We ran DFT (LDA) on Hg5Mg2Se2Te5 (R3m) (remark: doubtful: it includes the strain energy of another functional's geometry) and found that its formation energy is -0.38 eV/atom.